{"compound": "bare Pt(111) surface", "system": "ordered monolayer of the phosphonic acid C6H7O3P (R-PO(OH)2 → RPO3* + H2, R = phenyl), molecules packed at 5 per nm², 2 to a cell", "method": "r2SCAN+rVV10 on rev-vdW-DF2 geometries", "remark": "this kind of calculation missed its lab check; such changes were mostly too negative", "change in work function after coating (Δφ) [eV]": -1.82}
{"compound": "clean monoclinic ZrO2(001)", "system": "ordered monolayer of the carboxylic acid C11H5F17O2 (R-COOH → RCOO* + H*, R = 1H,1H,2H,2H-perfluorodecyl, H* on a surface anion), molecules packed at 1.86 per nm², 1 to a cell", "method": "BEEF-vdW on rev-vdW-DF2 geometries", "remark": "this kind of calculation missed its lab check; such changes were mostly too negative; the surface may rebuild to a lower form; includes a rearrangement of the surface", "work function shift ΔΦ on coating (vacuum-level step, excluding band bending) [eV]": -0.44}
{"compound": "clean rutile TiO2 (110) surface", "system": "ordered monolayer of the phosphonic acid C11H25O4P (R-PO(OH)2 → RPO3H* + H*, R = 11-hydroxyundecyl, H* on a surface anion), molecules packed at 3.49 per nm², 2 to a cell", "method": "BEEF-vdW on rev-vdW-DF2 geometries", "remark": "this kind of calculation missed its lab check; sensitive to the slab's thickness; such changes were mostly too negative; protons moved, so the layer isn't quite the equation's product", "work function shift ΔΦ on coating (vacuum-level step, excluding band bending) [eV]": -1.56}
{"compound": "bare Ag(111) surface", "system": "ordered monolayer of the carboxylic acid C13H10O2 (R-COOH → RCOO* + ½ H2, R = biphenyl-4-yl), molecules packed at 3.97 per nm², 2 to a cell", "method": "BEEF-vdW on rev-vdW-DF2 geometries", "remark": "this kind of calculation missed its lab check; such changes were mostly too negative", "change in work function after coating (Δφ) [eV]": -0.50}
{"compound": "bare (110) surface of NiAl", "system": "ordered monolayer of the carboxylic acid C7HF5O2 (R-COOH → RCOO* + ½ H2, R = pentafluorophenyl), molecules packed at 4.33 per nm², 2 to a cell", "method": "r2SCAN+rVV10 on rev-vdW-DF2 geometries", "remark": "this kind of calculation missed its lab check; such changes were mostly too negative", "change in work function after coating (Δφ) [eV]": -0.36}
{"compound": "bare hexagonal La2O3(0001)", "system": "ordered monolayer of the carboxylic acid C5H10O2 (R-COOH → RCOO* + H*, R = butyl, H* on a surface anion), 4.99 molecules per nm², 2 per cell", "method": "optB88-vdW on rev-vdW-DF2 geometries", "remark": "this kind of calculation missed its lab check; such changes were mostly too negative; includes a rearrangement of the surface", "work function shift ΔΦ on coating (vacuum-level step, excluding band bending) [eV]": -0.37}
{"compound": "bare tetragonal SrTiO3(001), TiO2-ended", "system": "ordered monolayer of the phosphonic acid C8H19O3P (R-PO(OH)2 → RPO3H* + H*, R = octyl, H* on a surface anion), 2.2 molecules per nm², 2 per cell", "method": "optB88-vdW on rev-vdW-DF2 geometries", "remark": "this kind of calculation missed its lab check; such changes were mostly too negative", "work function shift ΔΦ on coating (vacuum-level step, excluding band bending) [eV]": -0.66}
{"compound": "bare tetragonal W2N(001), of the β-Mo2N type", "system": "ordered monolayer of the thiol C12H26S (R-SH → RS* + ½ H2, R = dodecyl), molecules packed at 3.64 per nm², 2 to a cell", "method": "optB88-vdW on rev-vdW-DF2 geometries", "remark": "this kind of calculation missed its lab check; such changes were mostly too negative; noisy by about 0.05 eV", "change in work function after coating (Δφ) [eV]": -0.85}
{"compound": "bare Cu(100)", "system": "ordered monolayer of the thiol C6HF5S (R-SH → RS* + ½ H2, R = pentafluorophenyl), 2.63 molecules per nm², 1 per cell", "method": "r2SCAN+rVV10 on rev-vdW-DF2 geometries", "remark": "this kind of calculation missed its lab check; without the metal adatoms that real thiolates bind; such changes were mostly too negative", "change in work function after coating (Δφ) [eV]": 0.18}
{"compound": "clean rutile SnO2 (110) surface", "system": "ordered monolayer of the alcohol C12H26O (R-OH → RO* + H*, R = dodecyl, H* on a surface anion), molecules packed at 3.11 per nm², 2 to a cell", "method": "r2SCAN+rVV10 on rev-vdW-DF2 geometries", "remark": "this kind of calculation missed its lab check; sensitive to the slab's thickness; such changes were mostly too negative", "work function shift ΔΦ on coating (vacuum-level step, excluding band bending) [eV]": -1.22}
{"compound": "clean alpha-Al2O3 (1-102)", "system": "ordered monolayer of the sulfonic acid C4H10O3S (R-SO3H → RSO3* + H*, R = butyl, H* on a surface anion), molecules packed at 2.74 per nm², 2 to a cell", "method": "rev-vdW-DF2", "remark": "this kind of calculation missed its lab check; such changes were mostly too negative", "work function shift ΔΦ on coating (vacuum-level step, excluding band bending) [eV]": -0.35}
{"compound": "bare RuAl(110)", "system": "ordered monolayer of the carboxylic acid C13H26O2 (R-COOH → RCOO* + ½ H2, R = dodecyl), 3.99 molecules per nm², 1 per cell", "method": "BEEF-vdW on rev-vdW-DF2 geometries", "remark": "this kind of calculation missed its lab check; r2SCAN+rVV10's magnetism here may be an artefact; such changes were mostly too negative", "change in work function after coating (Δφ) [eV]": -0.95}